Computed values

TaC [Fm$\bar{3}$m, #225], random vacancies on the Ta sublattice, 12% of Ta sites, equivalent to 5.8 per 100 total lattice sites by PBEsol (remark: some light atoms bonded to each other) => electronic density of states at the Fermi energy, N(E$_{F}$) 0.27 states/(eV atom)
rutile TiO2 with 2 Al for Ti and 1 O vacancy in 16 formula units, lowest arrangement found, (110) film strained 50% of the way to the lattice of IrO2, space group Cm, the ideal rutile cell's axes a ≤ b by r2SCAN+rVV10 (remark: this method missed its lab check; the rutile cell can't hold a distortion that may lower it; for one orientation of the dopants; the cell is polar, so this may be a frozen ferroelectric's response; r2SCAN+rVV10 missed a lab check of how strain shifts anatase's soft mode; undoped rutile TiO2 comes out much too soft) => polar soft-mode frequency ω$_{SM}$ along a 99 1/cm, soft-mode frequency ω$_{s}$ in the b direction 99 1/cm, soft-mode frequency along the c axis 125 1/cm, Δε$_{soft}$/ε$_{ion}$ along a 0.18, proportion of the ionic dielectric response along b arising from the soft phonon 0.18, proportion of the ionic dielectric response along c arising from the soft phonon 0.11
bare Mo(211), recoil ejection of Mo from the surface, kick along the outward normal to the Mo atom, which has 8 Mo-Mo bonds to the surface and is outermost, 0.97 nm² cell at 0 K, one trajectory after a recoil of 7.444 eV by r2SCAN molecular dynamics => potential energy gain after 160.73 fs 6.52 eV, potential energy gain after 208.73 fs 6.73 eV
Cp(ads) → cyclo[CCHCHCHCH](ads) + H(ads) on the Rh(111) surface by harmonic transition-state theory on r2SCAN+rVV10//rev-vdW-DF2 (remark: the same calculation in rev-vdW-DF2 missed its lab check on barriers; the slab's lower magnetic state isn't used) => log10 of the forward rate constant in s⁻¹ at 200 °C 2.6, log10 of the forward rate constant in s⁻¹ at 300 °C 4.5, log10 of the forward rate constant in s⁻¹ at 400 °C 5.9, log10 of the reverse reaction rate per site in s⁻¹ at unit coverages and 300 °C 8.9
β-Ga2O3 [C2/m], Y on Ga's site, octahedral Ga site, neutral, averaged over directions by r2SCAN + T-matrix and Boltzmann transport (remark: this method missed its lab check) => lattice thermal conductivity at 300 K for a defect concentration of 1 × 10¹⁷ cm⁻³ 18.7 W m⁻¹ K⁻¹, 300 K lattice thermal conductivity at a defect density of 1E18 cm-3 18.7 W m⁻¹ K⁻¹, phonon thermal conductivity at 300 K and a defect density of 1 × 10¹⁹ cm⁻³ 18.1 W m⁻¹ K⁻¹, lattice thermal conductivity at 300 K for a defect concentration of 1 × 10²⁰ cm⁻³ 15.2 W m⁻¹ K⁻¹, k$_{L}$ (300 K, defect conc. 1e21 cm⁻³) 9.02 W m⁻¹ K⁻¹
gaseous ScI2⁻, singlet, anion of: scandium diiodide by PBE0-D3(BJ)//ωB97X-D3(BJ) => electronic energy of the triplet state with respect to the singlet state 0.06 eV
tetragonal rutile SnO$_{2}$, tantalum-vacancy pair (TaSn–VSn), charge -3, atom: O with 2 Sn at 1.92 to 1.95 Å, 2.2 Å from the defect by r2SCAN => O Bader charge q (ground state) -1.24 e, change in O Bader charge relative to the perfect crystal 0.05 e
pristine TiN(100), reaction C6H6 → C6H5* + H* (by C-H scission, on the surface's metal atoms), surface cell area 1.16 nm², p = 10 Pa by transition-state theory on r2SCAN+rVV10 (remark: this method missed its lab check on sticking probabilities; assumes that the H is carried off; its electronic state is in doubt) => log10 of the net rate per site in s⁻¹ at 150 °C, ignoring competing reactions -9.9, log10 of the net rate per site in s⁻¹ at 250 °C, ignoring competing reactions -7.7, log10 of the net rate per site in s⁻¹ at 350 °C, ignoring competing reactions -6.1, log10 of the net rate per site in s⁻¹ at 450 °C, ignoring competing reactions -4.9
rearranged amorphous Si$_{3}$N$_{4}$ with NH$_{2}$ and NH groups, one impact of a neutral 50 eV Ar atom, target at 0 K, bombarded at normal incidence, line of incidence 1.12 Å from N (4.2 Å below the surface) and 0.41 Å from Si (5.2 Å below), depth zero at the highest host atom, negative on the vacuum side by r2SCAN molecular dynamics (remark: one trajectory, not a mean; a learned potential made the glass) => nearest-neighbor distance d$_{NN}$ of the projectile at 26.2 fs 1.82 Å, nearest-neighbor distance d$_{NN}$ of the projectile at 31 fs 1.67 Å, nearest-neighbor distance d$_{NN}$ of the projectile at 36.7 fs 1.48 Å, nearest-neighbor distance d$_{NN}$ of the projectile at 59.3 fs 2.22 Å, nearest-neighbor distance d$_{NN}$ of the projectile at 186.7 fs 2.20 Å, nearest-neighbor distance d$_{NN}$ of the projectile at 312.6 fs 2.12 Å
zinc-blende InAs [F-43m], K on In's site by r2SCAN+rVV10 => Bader charge of the K atom in charge state 0 0.75 e
CH$_{3}$NCH* dissociation to CH$_{3}$NC* + H* at the (0001) surface of ruthenium by harmonic transition-state theory on r2SCAN+rVV10//rev-vdW-DF2 (remark: the same calculation in rev-vdW-DF2 missed its lab check on barriers) => log10 of the forward rate constant in s⁻¹ at 200 °C 7.4, log10 of the forward rate constant in s⁻¹ at 300 °C 8.5, log10 of the forward rate constant in s⁻¹ at 400 °C 9.3, log10 of the reverse reaction rate per site in s⁻¹ at unit coverages and 300 °C 6.6
bare W(110), chlorotrimethylsilane adsorbed, 1.13 nm² cell, gas at 10 Pa by transition-state theory on r2SCAN+rVV10 => lg θ$_{eq}$ for molecular adsorption at 250 °C, with no reactions considered -4.8
LaF3(0001), reaction La* + 3 F* + H2O(g) → La vacancy + LaF2(OH)(g) + HF(g) at a top La atom (originally bonded to 9 F), 1.33 nm² cell by ωB97M-V//r2SCAN+rVV10 (remark: r2SCAN+rVV10 missed its lab check on which materials etch) => overall reaction energy per atom removed 7.18 eV
Y$_{3}$Zn$_{11}$ [Immm, #71], r²SCAN geometry, a < b < c setting by HSE06 + Boltzmann transport with a constant mean free path (remark: not checked against measurements) => three-axis-averaged transverse orbital Δρ/ρ(0) at Bℓ = 100 T nm (ℓ the mean free path) 3.4 %, three-axis-averaged transverse orbital Δρ/ρ(0) at Bℓ = 1000 T nm (ℓ the mean free path) 80 %, orbital contribution to the longitudinal magnetoresistance at Bλ = 100 T nm, averaged over x, y and z 1.4 %, orbital contribution to the longitudinal magnetoresistance at Bλ = 1000 T nm, averaged over x, y and z 25 %
glassy InGaZnO$_{4}$, O atom (bonded to 2 In and 2 Zn; 3.02 Å from the defect) at interstitial H (charge -1; as H on metal; nearest metals Zn at 1.6 Å, Ga at 1.8 Å, Ga at 2.7 Å, In at 3.1 Å and Ga at 3.3 Å) by LAK on r2SCAN geometries (remark: such values missed their lab check; a learned potential made the glass; usually not the lowest form at this charge; the sign means little, as η is near 1) => ¹⁷O C_Q -1.18 MHz
gas-phase electron-impact dissociative ionization e + MoCl$_{3}$I → MoCl$_{2}$I⁺ + Cl + 2e by r2SCAN-D4//ωB97X-D3(BJ) (remark: not checked against measurements) => thermochemical onset at 0 K 12.18 eV
bare CoSi2(111), ending in a Si-Co-Si trilayer, Cl atom (in CH3AlCl; bonded to Al, and to Si of the surface) of reacted AlMe2Cl (split into CH3AlCl (on Co and Si) and CH3 (on Si)), coverage 0.91 per nm² by PBEsol ΔSCF on r2SCAN+rVV10 geometries (remark: not checked against measurements; other products may be lower) => core-level Cl 2p3/2 binding-energy shift (relative to Cl bonded to Al in gaseous AlMe2Cl, after adding the adsorbate-free surface's work function) -1.05 eV
gas-phase ion-pair formation e⁻ + In(dmae) → In⁺ + dmae⁻ + e⁻, dmae: 2-dimethylaminoethoxo by ωB97M-V//ωB97X-D3(BJ) (remark: not checked against measurements) => thermochemical onset at 0 K 7.82 eV
LuNiP [P6$_{3}$/mmc, #194], DFT-r2SCAN optimised crystal structure by PBEsol + Boltzmann transport with a constant mean free path (remark: the same calculation in r2SCAN missed its lab check) => ordinary R$_{H}$ at 295 K (H ∥ a, low-field limit, negative if electron-like) -2.11 ×10⁻¹⁰ m³/C, R$_{H}$ (ordinary, B → 0, B ∥ c, T = 295 K, negative if electron-like) 7.99 ×10⁻¹⁰ m³/C, low-field ordinary Hall constant at 295 K, averaged over field directions (positive if hole-like) 1.26 ×10⁻¹⁰ m³/C
SiF3CH3 adsorbed on Si-terminated C54-TiSi2(111) by rev-vdW-DF2 => adsorption zero-point energy difference, adsorbed minus free state 0.01 eV, net atoms-in-molecules (AIM) charge of the adsorbate -0.06 e, work function change upon adsorption at one adsorbate per 1.36 nm² 0.08 eV, top harmonic vibrational frequency of the adsorbed species 3035 1/cm
gas-phase dissociation AlH2(NEtMe2)⁺ → AlH2 + NEtMe2⁺ by ωB97M-V//ωB97X-D3(BJ) (remark: not checked against measurements) => ΔE of dissociation at 0 K 3.83 eV
isolated Be⁰–Os⁰ atom pair, lowest-energy state found, zero impact parameter, as a function of c.m. collision energy by scalar-relativistic CCSD(T) (remark: not checked against measurements) => closest-approach distance at 300 eV 0.581 Å, closest-approach distance at 1000 eV 0.3891 Å, closest-approach distance at 3000 eV 0.2492 Å
wurtzite Al0.67Sc0.33N with La on 16.7% of the cation sites, (0001) film at -1% biaxial strain, one quasi-random Al24Sc16La8N48 cell, single domain by r2SCAN (remark: not checked against measurements) => elastic stiffness coefficient c11 (Voigt notation) 211 GPa, elastic stiffness coefficient c12 (Voigt notation) 126 GPa, elastic stiffness coefficient c13 (Voigt notation) 116 GPa, elastic stiffness coefficient c33 (Voigt notation) 211 GPa, elastic stiffness coefficient c44 (Voigt notation) 66 GPa
wurtzite BN, 180° domain wall, (21$\bar{3}$0) wall plane, IDB* wall with one kink per 2.5 unit cells, moving by kink propagation, -4% biaxial strain in the basal plane by r2SCAN+rVV10 (remark: not checked against measurements) => areal energy density of the domain wall 1108.7 mJ/m², energy barrier for domain-wall motion by one step, per unit area 692.7 mJ/m², domain-to-domain polarization change, ΔP 456.2 μC/cm2
(0001) facet of a graphite crystal, one impact of a neutral 5 eV Ar atom, 45° off normal, 0 K slab, initial line of flight 1.26 and 0.43 Å from two C atoms of the top layer, depth z positive into the slab from the outermost host atom by r2SCAN molecular dynamics (remark: the total energy wasn't well conserved; one trajectory, not a mean) => kinetic energy of the substrate at t = 98.8 fs 1.03 eV, kinetic energy of the substrate at t = 117 fs 0.89 eV, kinetic energy of the substrate at t = 135.2 fs 0.73 eV, kinetic energy of the substrate at t = 153.3 fs 1.14 eV, kinetic energy of the substrate at t = 194.9 fs 1.48 eV
Chevrel-phase SnMo$_{6}$Se$_{8}$, DFT-r2SCAN optimised crystal structure by r2SCAN => areal ballistic conductance for transport normal to the (0001) plane 0.149 ×10¹⁵ S/m², areal ballistic conductance for transport normal to the (10$\bar{1}$0) plane 0.115 ×10¹⁵ S/m², areal ballistic conductance for transport normal to the (11$\bar{2}$0) plane 0.114 ×10¹⁵ S/m², areal ballistic conductance for transport normal to the (10$\bar{1}$1) plane 0.129 ×10¹⁵ S/m²
gaseous Zr(NMe2)3⁻, singlet, anion of: tris(dimethylamido)zirconium by ωB97M-V//ωB97X-D3(BJ) (remark: more diffuse functions might bind the anion more) => electronic energy of the triplet state with respect to the singlet state 0.44 eV
anatase-phase TiO$_{2}$ with 1 Pb substituted for Ti and 2 H inserted interstitially in a cell of 8 formula units, minimum-energy configuration among those examined, no residual stress, sp. gr. P2, anatase parent-cell axes (a ≤ b), monodomain at constant strain and 0 K by LDA (remark: the same calculation in r2SCAN+rVV10 missed its lab check) => average total (electronic + ionic) dielectric constant 31.9, static ε$_{r}$ (E ∥ a) 34.7, b-axis static dielectric constant 34.7, static k value in the c direction 26.2
interstitial F in amorphous In-Ga-Zn oxide (In:Ga:Zn = 1:2:1), at a site where it rests at charge -1 as a fluoride ion, with F bonded to Ga at 1.89 Å, Ga at 2.21 Å, Fermi level at the conduction band minimum, against ½F2 by HSE06 (relaxed in HSE06) (remark: a learned potential made the glass; not checked against measurements; one site in one model) => formation energy in charge state -1 -3.49 eV
gas-phase ion-pair formation e⁻ + BCl2(NMe2) → BCl(NMe2)⁺ + Cl⁻ + e⁻ by r2SCAN-D4//ωB97X-D3(BJ) (remark: not checked against measurements) => thermochemical onset at 0 K 7.97 eV
sapphire (Al$_{2}$O$_{3}$), interstitial arsenic (As$_\text{i}$), defect charge +3, concentration 1e20 cm⁻³, carrier-phonon scattering not included by HSE06 (partly with r2SCAN force constants) + T-matrix and Boltzmann transport (remark: the same calculation in r2SCAN missed its lab check on dopants that give free carriers; the defect's scattering is probably a little low) => ⟨τ$_{ph}$-def⁻¹⟩ at 2 THz 2.3 ns⁻¹, ⟨τ$_{ph}$-def⁻¹⟩ at 3 THz 14 ns⁻¹, ⟨τ$_{ph}$-def⁻¹⟩ at 4 THz 76 ns⁻¹, ⟨τ$_{ph}$-def⁻¹⟩ at 6 THz 420 ns⁻¹, ⟨τ$_{ph}$-def⁻¹⟩ at 8 THz 330 ns⁻¹, ⟨τ$_{ph}$-def⁻¹⟩ at 12 THz 280 ns⁻¹
aqueous-phase deprotonation reaction C$_{5}$H$_{10}$NO$_{2}$⁺ → C$_{5}$H$_{9}$NO$_{2}$ + H⁺, ligand, in any protonation state: L-prolinate by ωB97M-V/SMD//B3LYP-D4 with 12 explicit outer waters (remark: the method's mean absolute error on like measurements is 1.1 log units) => acid dissociation exponent at 25 °C 0.5, standard reaction free energy ΔG° at 25 °C 2.7 kJ mol⁻¹